First-principles data

When the (211) facet of Pt8Ti in I4/mmm is calculated with r2SCAN meta-GGA, the work function is 5.01 eV.

When the (210) facet of orthorhombic NiMnSi is calculated with r2SCAN meta-GGA, the work function is 4.86 eV.

We ran r2SCAN meta-GGA on the (011) surface of SrCo2H6 in Pmma and found that its work function is 3.97 eV.

We ran r2SCAN meta-GGA on the (11-2) surface of W4MoO12 in C2/m and found that its work function is 5.37 eV.

We ran r2SCAN meta-GGA on the (111) facet of Sn2GaGd in P4/mmm and found that its work function is 3.83 eV.

When the (01-12) facet of Co2Fe7 in P-3m1 is calculated with r2SCAN meta-GGA, the work function is 4.37 eV.

We ran r2SCAN meta-GGA on the (10-11) facet of Co12NdB6 in R-3m and found that its work function is 3.82 eV.

When the (116) facet of AlNi7As2 in I4/mmm (NM calculation) is calculated with r2SCAN meta-GGA, the work function is 4.86 eV.

Experiment gives TiSi2 (Fddd) a work function of 3.95 eV. We ran r2SCAN meta-GGA on the (131) surface of C49 TiSi2 in Cmcm and found that its work function is 4.49 eV.

We ran r2SCAN meta-GGA on the (20-3) facet of Sc5O7 in C2/m and found that its work function is 3.39 eV.

When the (101) facet of silicon monoselenide in Pnma is calculated with r2SCAN meta-GGA, the work function is 4.23 eV.

When the (001) facet of Al2Ag2Dy in P4/nmm is calculated with r2SCAN meta-GGA, the work function is 4.06 eV.

We ran r2SCAN meta-GGA on the (107) facet of Rh3Cr2 in I4/mmm and found that its work function is 4.43 eV.

We ran r2SCAN meta-GGA on the (113) facet of AlFe5Mn2 in P4/mmm and found that its work function is 4.50 eV.

When the (103) facet of Co2CaGe2 in I4/mmm is calculated with r2SCAN meta-GGA, the work function is 3.85 eV.

When the (114) facet of Sn4RuMg in I4/mcm is calculated with r²SCAN+rVV10, the work function is 4.16 eV.